Calculated properties

According to PBEsol, $\mathrm{v_{Sn}}$ (q = 0) in Ag$_2$AuSn in P4/mmm (32-atom cell, from the pure elements) has an E$_{form}$ of 1.0 eV.
At the HISS level, a (100)-oriented AlGaIn2Te4 surface in I-42m (film thickness 12.4 Å) shows a computed smallest valence-to-conduction band gap at the same k-point of 0.723 eV.
According to HSE06, $\mathrm{Ba_{La}}$ (q = 0) in AgBaLaS$_3$ in C2/m (36-atom cell) (remark: doubtful: the k-mesh, or the interpolation on it, may be too coarse) has a computed largest energy gap near the Fermi level of 1.827 eV.
At the mBEEF level, Nb4MnFe3 in Im-3m shows a net spin moment of 0.4 μ_B/atom.
According to HSE06, B substituting for Sn in Cu2ZnSnS4 in I-4 (1 in 4) has a computed largest energy gap near the Fermi level of 1.564 eV and a computed gap between the highest occupied and lowest unoccupied levels of 0.000 eV.
According to mTASK, U3O8 in P-62m has a maximum spin magnetic moment on a single atom of 0.828 μB.
At the HSE06 level, a neutral C vacancy in CaCoC2O6 in R-3 (40-atom cell) shows a computed largest energy gap near the Fermi level of 2.244 eV, a computed gap between the highest occupied and lowest unoccupied levels of 0.254 eV, a total magnetic moment per cell of 14 μB and a maximum spin magnetic moment on a single atom of 2.846 μB.
According to r2SCAN, the (101) facet of CaNi$_4$Si$_2$ in I4/mcm (5.1 Å film) (remark: doubtful: the cells may differ in a second way, such as a distortion that only some of them made, so their differences needn't come from the stated change) has an E$_{vac}$ − E$_F$ of 3.6 eV.
According to HSE06, a neutral Sb vacancy (8-fold site) in KMg4Sb3 in P4/mmm (32-atom cell, from the pure elements) (remark: doubtful: it includes the strain energy of another functional's geometry) has an E$_{form}$ of 3.4 eV.
According to G0W0+BSE, CuLi$_5$O$_4$ in C2/m has a lowest direct exciton binding energy of 2.172 eV and a first bright exciton energy E$_X$ of 2.889 eV.
At the r2SCAN level, the (11-20) facet of AuK$_5$P$_2$ in R-3m (8.3 Å film) shows an EA of 2.3 eV.
According to HSE06, $\mathrm{Mg_{In}}$ in Ag$_5$InZn in P4/mmm (1 in 4) has an average DOS within approximately ±0.4 eV of the Fermi level of 0.275 states/eV per atom.
At the HSE06 level, AsIn$_2$Mg$_4$N$_8$P in Pm shows a computed band gap E$_g$ of 3.1 eV.
According to PBEsol, the (110) surface of V5MoFe4 in P4/mmm (4.1 Å film) has an average DOS within approximately ±0.2 eV of the Fermi level of 1.149 states/eV per atom, a spin polarisation in the vicinity of the Fermi level of -3.33 % and a maximum spin magnetic moment on a single atom of 0.551 μB.
According to PBEsol+SOC, $\mathrm{Sb_{Se}}$ (site 2 of 4) in Cd$_3$Mg$_3$S$_2$Se$_4$ in Cm (1 in 12) (remark: doubtful) has a total magnetic moment per cell of 0.021 μB and a maximum spin magnetic moment on a single atom of 0.001 μB.
At the r2SCAN+rVV10 level, $\mathrm{Br_{Te}}$ (next to 3 Ba, 2 Ca and 1 Sr) in Ba$_2$CaSrTe$_4$ in P2/m (1 in 16) shows a computed largest energy gap near the Fermi level of 1.894 eV and a computed gap between the highest occupied and lowest unoccupied levels of 0.000 eV.
According to WC, PdRuSc$_2$ in P4/mmm (remark: doubtful) has an average DOS within approximately ±0.4 eV of the Fermi level of 0.346 states/eV per atom.
At the HSE06 level, a (10-10)-cut slab of CsMo$_3$Te$_3$ (about 9 Å thick, with K for the outermost Cs) shows a computed band gap E$_g$ of 0.0 eV.
At the r2SCAN+SOC level, RhSnZr$_6$ in Pm-3 shows an average DOS within approximately ±0.4 eV of the Fermi level of 1.087 states/eV per atom.
According to PBEsol, $\mathrm{In_{Mg}}$ (site 2 of 2) in CdMg$_2$Te$_6$Zn$_3$ in P1 (1 in 4) (remark: doubtful) has a total magnetic moment per cell of 0.302 μB and a maximum spin magnetic moment on a single atom of 0.065 μB.
At the r2SCAN level, Sr3LiPd3 in Cmcm shows a mean atomic volume of 25 Å³/atom.
At the OFR2 level, AsBa$_2$Cu$_2$P in Amm2 shows an average DOS within approximately ±0.4 eV of the Fermi level of 0.191 states/eV per atom.
At the LDA level, the (11-20) facet of AuBiIn$_2$Sn in P3m1 (9.0 Å film) (remark: doubtful: it includes the strain energy of another functional's geometry) shows a surface formation energy of 0.7 J/m2.
According to r2SCAN, $\mathrm{As_{Se}}$ (site 1 of 2) in In$_4$S$_3$Se$_2$Te in Cm (1 in 6) (remark: doubtful: it includes the strain energy of another functional's geometry) has an energy of substitution of 1.8 eV.
At the rVV10 level, a free-standing 2D crystal of ClHgTe in P-1 (3 layers) shows an orientationally averaged effective hole mass (harmonic average) of 0.202 m_e.
According to r2SCAN, $\mathrm{Nb_{Ta}}$ (q = 0) (site 2 of 2) in CN$_2$Nb$_2$Ta in P3m1 (48-atom cell) has an average outward relaxation of the first-neighbor shell around the defect of 0.011 Å and a largest atomic shift in the host crystal of 0.016 Å.
According to r2SCAN+D3(BJ), Ga2SiSe in I-42d has a formation energy from the elements of -0.3 eV/atom.
At the r2SCAN+rVV10 level, Ca4Ag2Ga in R-3m shows an average DOS within approximately ±0.2 eV of the Fermi level of 0.524 states/eV per atom.
At the PBEsol level, the (11-20) facet of Al$_3$CoNiRh in P3m1 (6.1 Å film) shows an average DOS within approximately ±0.2 eV of the Fermi level of 0.550 states/eV per atom and a maximum spin magnetic moment on a single atom of 0.000 μB.
At the LDA level, the (100) facet of AuPdSn$_2$Sr in P4/nmm (4.7 Å film) (remark: doubtful: it includes the strain energy of another functional's geometry) shows a surface formation energy of 1.0 J/m2.
According to v2-sregTM, Ca2AgIn in Fm-3m has an average DOS within approximately ±0.2 eV of the Fermi level of 0.634 states/eV per atom and a mean carrier speed at the Fermi energy of 6.535 10⁵ m/s.
At the r2SCAN level, the (10-10) facet of GaNiRh$_2$Sc$_4$ in R-3m (6.5 Å film) shows an E$_{vac}$ − E$_F$ of 3.4 eV.